Calculated properties

| crystal | symmetry | theory | optical absorption per unit volume of a small spherical particle in water between 400 and 700 nm [μm²/μm³] | optical absorption per unit volume of a small spherical particle in water between 700 and 1350 nm [μm²/μm³] |
|---|---|---|---|---|
| LaNbGa | P4/nmm | r2SCAN | 13 | 5.1 |
| Pd2Pt5Ag | Pbam | r2SCAN | 13 | 2.3 |
| orthorhombic Sc5SbS4 | Immm, No. 71 | r2SCAN | 28 | 15 |
| orthorhombic PdSr3As4 | Immm, No. 71 | r²SCAN+rVV10 | 9.3 | 3.0 |
| orthorhombic Sc3YSe4 | Cmmm, No. 65 | r2SCAN | 43 | 8.7 |
| orthorhombic Cu2Ni4Sr3P6 | Immm, No. 71 | r2SCAN | 27 | 10 |
| Hf3NiAl2N | Fd-3m | r2SCAN | 17 | 4.9 |
| orthorhombic Co5Ta | Cmmm, No. 65 | r2SCAN | 8.3 | 3.3 |